Ba2ZnAl7 in P-4m2 by DFT (r2SCAN) → density of states within about 0.4 eV of the Fermi level 0.281 states/eV per atom
tetragonal Zr2Ir2NiCuAl2 in P-4m2, tetragonal by MN12-L → density of states within about 0.4 eV of the Fermi level 0.613 states/eV per atom